First-principles data

We ran r²SCAN+SOC on Pt2AgSn4 (R-3m) and found that its N(E) within ~0.4 eV of EF is 0.341 states/eV per atom.
We ran HSE06 on a neutral native Ni interstitial (Niᵢ) in rhombohedral LaPtNiAl (#160) (cell size N_atoms = 32) and found that its N(E) within ~0.4 eV of EF is 0.462 states/eV per atom.
When orthorhombic Pd₅Sn (#65) is calculated with rev-vdW-DF2, the N(E) within ~0.4 eV of EF is 0.761 states/eV per atom.
We ran rVV10 on rhombohedral WSiC₂ (#160) and found that its N(E) within ~0.4 eV of EF is 0.368 states/eV per atom.